Computed values

La₂PdAgSb₄ (space group P-4m2), substitutional Cd impurity at the Pd site (Cd_Pd), substitution level 1/4 | r2SCAN-L (remark: doubtful: it includes the strain energy of another functional's geometry) | substitution energy 0.2 eV
Cr3PdN (space group R-3m), Cu substituting for Pd, 1 in 7 | PET-OMat-S (machine-learned potential) | substitution energy 0.8 eV